Simulation summary

formula; space group; system; theory; result
ordered Mg0.5Cd0.5GeAs2; I-4, no. 82; under 2 GPa pressure; DFT-HSE06; atomic volume 24.2 Å^3/atom
HfNbCSb; P63mc; -; DFT (LDA); theoretical energy gap 0.00 eV
Ti2AlCu; P4/mmm, no. 123; -; DFT-r2SCAN; "crystal density 5.172 g/cm³; ⟨dNN⟩ 2.722 angstrom; unit-cell edge length a 3.850 angstrom; length of lattice vector c 4.035 angstrom; mean distance d_avg of the 12 nearest atoms from the Cu site 2.766 angstrom"
BiScSb2S6; R3m, no. 160; -; r2SCAN+D3(BJ); enthalpy of formation -0.82 eV atom⁻¹
Zr2BTe; P6_3/mmc, no. 194; -; DFT-PBEsol; theoretical energy gap 0.00 eV
CdHg2STe2; P3m1; -; DFT-PBEsol; "isotropic shear modulus μ (Hill approximation) 14.19 GPa; Young's modulus (Voigt–Reuss–Hill average) 38.59 GPa; elastic stiffness constant C11 69.06 GPa; elastic stiffness constant C12 35.69 GPa; elastic stiffness constant C13 31.88 GPa; elastic stiffness constant C33 75.12 GPa"
chalcopyrite-type ZnSnP2; -; -; CAM-B3LYP+SOC; atomic volume 22.8 Å^3/atom
TiRhAl2; P4/mmm, no. 123; -; OFR2; enthalpy of formation -0.72 eV atom⁻¹